| Formula | Symmetry | System | Theory | Surface energy [J/m²] |
|---|---|---|---|---|
| trigonal Ra$_{2}$As | No. 164 | (01$\bar{1}$3) slab | r2SCAN+rVV10 | 0.32 |